{"compound": "F at the Σ11 (113)[1-10] symmetric tilt grain boundary of fcc Al", "system": "1 solute atom per 0.93 nm²", "method": "r²SCAN", "remark": "not checked against measurements", "free-surface segregation energy from its most stable form, off the lattice sites beside an empty Al site, in bulk Al (negative if bound) (solute at its most stable site on either fracture surface) [eV]": -1.97}